First-principles data

formula; case; theory; remark; ΔE_sol(Ge) (rutile GeO2 in, monoclinic ZrO2 out) [eV per Ge]; doping-induced change in the vacuum level difference (dopant-side surface minus opposite surface) [eV]
a free-standing (001) film of 6 cation layers cut from monoclinic (P21/c) ZrO2; 2×1 cell, bare, doped with 1 Ge for Zr per 54 Å² cell, dopants in the outermost cation layer; r2SCAN+rVV10; not checked against measurements; -0.471; -0.23